Calculated properties

Task: estimate the r²SCAN with half a core hole result for an O atom (of a hydroxyl; neighbours Zn at 1.98 Å (which has 4 O), In at 2.06 Å (5 O); H at 0.985 Å; 0.99 Å from the defect) at interstitial H (charge +1; as a hydroxyl; nearest metals Zn at 2.3 Å, Ga at 2.5 Å, Zn at 2.5 Å, In at 2.6 Å and Zn at 2.9 Å) in amorphous In-Ga-Zn oxide (In:Ga:Zn = 1:1:4) (1 eV broadening, energy scale calibrated to ZnO's measured peak) (remark: not checked against measurements; a learned potential made the glass; includes a lasting rearrangement of the glass).
Answer: maximum cross-section σ_max of the 1st of 2 O K-edge absorption peaks 0.71 Mb and O K-edge XANES peak height (absolute cross section, 2nd of 2 peaks) 1.46 Mb

Task: estimate the rev-vdW-DF2 result for SiH₄(ads) on F-precovered Ir(111) with an F areal density of 13.6 × 10^14 cm⁻² (1.03 nm² surface supercell) (remark: this method missed its lab check on clean surfaces; an adsorbed state may be short-lived; it may split as it lands).
Answer: adsorption energy (negative values indicate binding) -1.42 eV

Task: estimate the r²SCAN result for boron in an interstitial position in 4H-silicon carbide.
Answer: B–C nearest-neighbour bond length for charge +1 1.73 Å and B–C nearest-neighbour bond length for charge -1 1.45 Å

Task: estimate the r²SCAN result for wurtzite Al0.83Sc0.17N with In on 4.17% of the cation sites (stress-free, one quasi-random Al38Sc8In2N48 cell, uniform polarization reversal through the layered hexagonal structure) (remark: not checked against measurements).
Answer: polarization reversal barrier 187.3 meV per formula unit, energy of the polarization-reversed state with respect to the starting state, for a fixed dopant arrangement 0.8 meV per formula unit and c-axis spontaneous polarization, half the polarization change on switching 123.6 μC/cm²

Task: estimate the CCSD(T)//ωB97X-D3(BJ) result for the reaction S(NH₂)₂(g) + e⁻ → H₂NS⁻(g) + NH₂(g) (remark: not checked against measurements).
Answer: minimum energy thermochemically required for the reaction at 0 K 1.38 eV

Q: What does ωB97M-V/C-PCM//B3LYP-D4 with no outer waters give for the reaction [Ni(H₂O)₆]²⁺ + C₃H₃N₂⁻ ⇌ [Ni(C₃H₄N₂)(OH)(H₂O)₄]⁺ + H₂O in aqueous solution (ligand, in any protonation state: pyrazole) (remark: the same calculation in ωB97M-V/SMD missed its lab check)?
A: The log₁₀ K_bind (25 °C) is 16.5.

Task: estimate the scalar-relativistic r²SCAN result for a free pair of neutral molybdenum and platinum atoms (in the lowest electronic state located).
Answer: energy gap between the two lowest electronic configurations found at 0.4 Å 0.01 eV, energy gap between the two lowest electronic configurations found at 0.45 Å 0.30 eV, energy gap between the two lowest electronic configurations found at 0.5 Å 0.57 eV, energy gap between the two lowest electronic configurations found at 0.6 Å 0.18 eV, energy gap between the two lowest electronic configurations found at 0.7 Å 0.07 eV and energy gap between the two lowest electronic configurations found at 0.8 Å 0.19 eV

Q: What does r²SCAN+rVV10 give for aniline adsorbed on aminated monoclinic HfO2(001), with 3.8 bridging NH2 and 3.8 bridging OH per nm² (1.06 nm² cell) (remark: the slab has a lower form)?
A: The d_min(N_molecule–Hf_surface) is 2.55 Å, the d_min(H_molecule–O_surface) is 2.04 Å and the Q_Bader(adsorbate) is 0.04 e.

Q: What does rev-vdW-DF2 give for the reaction BH3* → BH2* + H* on Mo(110) precovered with 6.2 Br per nm² (1.12 nm² cell) (remark: not checked against measurements)?
A: The ΔE_rxn (species adsorbed separately) is -0.29 eV.

Task: estimate the HSE06 ΔSCF on r²SCAN geometries result for a Zn atom (neighbours O at 1.93, 1.96, 2.16 and 2.30 Å; H at 1.65 Å; nearest metal Zn at 2.95 Å; 1.65 Å from the defect) at an O vacancy holding two H (charge +2; as one H on metal and a hydroxyl; the missing O was bonded to 1 In and 3 Zn; nearest metals Zn at 1.8 Å, In at 2.0 Å, Zn at 2.4 Å, Zn at 2.4 Å and In at 3.6 Å) in non-crystalline In–Ga–Zn oxide with [In]:[Ga]:[Zn] = 5:1:6 (remark: not checked against measurements; a learned potential made the glass; includes a lasting rearrangement of the glass; without the cell's charged background, about 0.2 eV higher per unit of positive charge).
Answer: Zn 2p XPS binding energy shift vs. the mean over Zn atoms in the defect-free film 0.10 eV

Task: estimate the RPBE on r²SCAN geometries result for one impact of a neutral 15 eV He atom on clean W(100) surface (incident along the normal, on a line that passes 1.41 Å from W at the top and 1.74 Å from W at the top, slab at 0 K, at the moment of the greatest force on the projectile) (remark: not checked against measurements; one trajectory, not a mean).
Answer: potential energy change ΔE_pot from the resting slab and far-off projectile 14.98 eV

Task: estimate the r²SCAN result for an O atom (bonded to 2 In and 1 Zn; 3.45 Å from the defect) at an O vacancy holding one H (charge -1; as H on metal; the missing O was bonded to 2 In and 2 Zn; nearest metals In at 1.3 Å, In at 1.7 Å, In at 2.8 Å, Zn at 3.8 Å and Ga at 3.8 Å) in amorphous In-Ga-Zn oxide (In:Ga:Zn = 3:1:2) (remark: not checked against measurements; a learned potential made the glass; metals trap two of the electrons, and in HSE06 such forms are almost never as stable as charge +1; without the cell's charged background, about 0.2 eV higher per unit of positive charge; with the core hole its sign may differ).
Answer: O 1s binding energy shift without final-state effects, relative to the O average in the defect-free film -0.17 eV and change in the atom's initial-state O 1s binding energy on introducing the defect 0.10 eV

Q: What does HSE06 give for substitutional F on the O site in amorphous In-Ga-O (In:Ga = 1:1) (O site, originally CN = 3 with r(O–Ga) = 1.85, 1.88, 2.04 Å) (remark: a learned potential made the glass; not checked against measurements; one site in one model; includes a lasting rearrangement of the glass)?
A: The ΔE for filling V_O with ½F₂ (q = 0 → +1, EF = E_CBM, negative if favorable) is -4.72 eV and the ΔE for filling V_O with ½F₂ (q = +2 → +1, EF = E_CBM, negative if favorable) is -4.49 eV.

Q: What does r²SCAN+rVV10 give for the coincidence interface of NiAl(110) with Ru(0001) (8:15 interface supercell, azimuthal rotation 30°, misfit strain of -0.2% and -2.2% taken up by Ru) (remark: the same calculation in r2SCAN missed its lab check; an idealized interface)?
A: The work of adhesion of the interface is 4.31 J m-2.

Q: What does HISS give for a vacancy on the gallium sublattice in IGZO (No. 10) (ordered cation arrangement, net magnetization 1 μB (q = -2), 0 μB (q = -3)) (remark: one charge is never the lowest (negative U); the same atoms are lower as another defect; such values missed their lab check)?
A: The 0 K emission peak width (FWHM) for capture of a VBM hole by the -3 charge state is 0.47 eV.

Q: What does B2GP-PLYP-D3(BJ)//ωB97X-D3(BJ) give for gaseous PMe2(SMe) (name: (methanethiolato)dimethylphosphine) (remark: not checked against measurements; the ion is at best metastable)?
A: The adiabatic electron affinity EA_ad is -0.52 eV and the vertical detachment energy of the anion is 0.99 eV.

Q: What does r²SCAN-D4/SMD//B3LYP-D4 give for the aqueous oxidation of the Ge-Si bond of GeH-Si at a corner of a ten-atom cage cut from silicon and capped with H, as on a (111) face, with Si elsewhere (a cluster model of SiGe) by peracetic acid (3 additional explicit water molecules, 1 M etchant, single-step oxidation, alternative to the lowest pathway found) (remark: this method missed its lab check; ωB97M-V's barriers for Ge and SiGe are far above those from measured etch rates)?
A: The ΔG‡ at 25 °C (maximum rise in G from the reactants or any prior minimum) is 73.5 kJ/mol.

Q: What does r²SCAN give for the complex formed by the nitrogen self-interstitial and the nitrogen self-interstitial in aluminum nitride (most stable geometry for each charge state) (remark: not checked against measurements)?
A: The (2+/1+) double donor level above the valence band is 1.58 eV, the linear pressure coefficient of ε(+2/+1) − E_VBM is -2 meV/GPa and the linear pressure coefficient of E_CBM − ε(+2/+1) is 44 meV/GPa.

Task: estimate the HSE06 on r²SCAN geometries result for an In atom (neighbours O at 2.11, 2.17, 2.25, 2.25 and 2.38 Å; H at 1.87 Å; nearest metal In at 3.23 Å; 1.8 Å from the defect) at an O vacancy holding one H (charge -1; as H on metal; the missing O was bonded to 4 In; nearest metals In at 1.8 Å, In at 2.0 Å, In at 2.6 Å, In at 2.8 Å and In at 3.4 Å) in non-crystalline In–Ga–Zn oxide with [In]:[Ga]:[Zn] = 4:1:1 (remark: such values missed their lab check, which had only other elements; a learned potential made the glass; it may ionize in a larger cell; metals trap two of the electrons, and in HSE06 such forms are almost never as stable as charge +1).
Answer: C_Q(¹¹⁵In) -262 MHz and asymmetry parameter η of the electric field gradient tensor 0.10

Q: What does PBEsol on HSE06 geometries give for calcium in an interstitial position in silicon (charge +1, spin 1/2, about C3v symmetry, nucleus: Si with 4 Si at 2.31 to 2.51 Å and 1 Ca at 2.55 Å, 2.55 Å from the atom with the most spin) (remark: probably depends on the cell's size)?
A: The ∫(ρ↑ − ρ↓) dV over the atom's Voronoi cell is 0.021 electrons.

Q: What does HSE06 on r²SCAN+rVV10 geometries give for non-polar orthorhombic (Pbcn) HfO2 with Sc on 6.25% of the cation sites and compensating vacancies on 1.56% of the O sites (stress-free, one quasi-random Hf30Sc2O63 cell) (remark: not checked against measurements)?
A: The offset of the highest occupied level from that of the polar Pca2_1 phase, aligned at the anions is -0.39 eV and the CBO with respect to the polar Pca21 phase, aligned at the anions is -0.11 eV.

Q: What does LDA give for Pca2₁ Hf₀.₅Zr₀.₅O₂ with 6.25% Mn on cation sites, compensated by vacancies on 3.12% of O sites (fully relaxed, single Hf₁₅Zr₁₅Mn₂O₆₂ SQS)?
A: The tr(ε^S)/3 (static, relative) is 22.9, the clamped static relative permittivity along a (long axis) is 19.9, the static relative permittivity εr along the b axis at constant strain is 23.8 and the κ along the polar axis c (static, fixed strain) is 24.9.

Q: What does transition-state theory on ωB97M(2)//PBE0-D3(BJ) give for the gas-phase reaction In(OMe)3 → InH(OMe)2 + HCHO (remark: not checked against measurements)?
A: The log10 of the high-pressure-limit unimolecular rate constant k∞ in s⁻¹ at 200 °C is -2.8, the log10 of the high-pressure-limit unimolecular rate constant k∞ in s⁻¹ at 300 °C is 0.0 and the log10 of the high-pressure-limit unimolecular rate constant k∞ in s⁻¹ at 400 °C is 2.0.

Q: What does ωB97X-D3(BJ) give for gaseous BF2(NH3)⁺ (singlet, cation of: amminedifluoroboron) (remark: a structure keeps a stray imaginary mode)?
A: The zero-point energy is 1.366 eV and the highest normal-mode frequency (harmonic) is 3491 cm^-1.